Simulation summary

The (010) surface of SnGeO4 in Cmmm (13.3 Å film) was studied in LDA, where its ionization energy equals 7.78 eV.

The (100) face of byströmite (magnesium antimonate) (thickness t = 4.7 Å) was studied in r2SCAN, where its ionization energy equals 8.43 eV.